Simulation summary

PBE bands matched to HSE06, with golden-rule ionisation and PBE phonon scattering in an energy-diffusion equation run on 1.05-µm-thick Al₃GaAs₃P layer doped at 1 × 10¹⁵ cm⁻³ finished: E(αp = 10⁴ cm⁻¹) = 0.548 MV/cm
PBE bands matched to HSE06, with golden-rule ionisation and PBE phonon scattering in an energy-diffusion equation run on 1.5-µm-thick GeSi layer doped at 1 × 10¹⁵ cm⁻³ finished: E(αp = 10⁴ cm⁻¹) = 0.285 MV/cm
PBE bands matched to HSE06, with golden-rule ionisation and PBE phonon scattering in an energy-diffusion equation run on 1 µm of Al3GaAs4, doped to 1e15 cm⁻³ finished: E(αp = 10⁴ cm⁻¹) = 0.469 MV/cm